SnSe (I4/mmm), (110) surface, 6.0 Å film / mBEEF (remark: doubtful: it includes the strain energy of another functional's geometry) / surface energy 0.08 J/m²
RhIr2Te6 (C2/m), (100) facet, 10.0 Å film / DFT (LDA) / surface energy 0.87 J/m²
Ni6SnTe2 (I4mm), (100) facet, 7.5 Å film / DFT (r2SCAN) / surface energy 1.17 J/m²
SrZnOTe (P63mc) / hybrid DFT (HSE06) / volume 23.6 Å³ per atom
Au3Ag2In (P-6m2) / vdW-DF3-opt1 / calculated band gap 0.00 eV
WMoSeTe3 (Pmn21), 2D sheet, 2 layers / r2SCAN+rVV10 / hole mass (harmonic mean over directions) 0.553 m_e
Ti3TaAl2C2 (P3m1) / SG4 / density of states within about 0.2 eV of the Fermi level 0.362 states/eV per atom
IrNi2 (I4/mmm) / MACE-MPA-0 (machine-learned potential) / shear modulus (Hill average) 105.4 GPa / Young's modulus (Hill average) 277.4 GPa / elastic constant C11 401.9 GPa / elastic constant C12 150.4 GPa / elastic constant C13 211.2 GPa / elastic constant C33 313.1 GPa
ordered Zr0.25Ti0.75Se2 (R-3m), 2D sheet, 2 layers / r2SCAN-L / work function 5.37 eV
Mg2YPd5 (I4/mmm), Sn on the Mg site, 1 in 8 / DFT (r2SCAN) / density of states within about 0.4 eV of the Fermi level 0.314 states/eV per atom
FeCo4Al3 (P4/mmm), (110) surface, 8.0 Å film / PBEsol+DMFT / largest lasting moment of a d shell in the paramagnet 2.609 μB / largest instantaneous moment of a d shell 2.812 μB
V2Cr3 (I4/mmm), Sn on the vanadium site, 1 in 10 / DFT-PBEsol / density of states within about 0.4 eV of the Fermi level 0.886 states/eV per atom